[r2SCAN+rVV10] orthorhombic ordered ZnTe0.8S0.2 (Imm2): specific heat capacity at constant volume cV (T = 298 K) = 0.273 kJ/(kg K)
[r2SCAN + SOC] monoclinic As4 Si2 Sr3 (C2/c) (remark: The undoped crystal's own electrons and holes change the coefficient by 10 μV/K or more up to 10¹⁸ per cm³ at 900 K, and the second set's often at heavier doping and lower temperature too. Those values hang on the gap, and on giving electrons and holes the same relaxation time. r2SCAN usually makes a gap too narrow. HSE06 gives these bands a gap of 1.47 eV): S_undoped(600 K) = -492 uV/K, S_undoped(900 K) = -433 uV/K